Calculated properties

Zn at a symmetric tilt GB (Σ11, GB plane (113), rotation axis [1-10]) in Mo (bcc), substituting for Mo, 3.04 solute atoms per nm²; r2SCAN; shortest Zn-Mo distance 2.52 Å; Bader charge of the Zn solute -0.42 e; expansion normal to the boundary, relative to the clean one -0.11 Å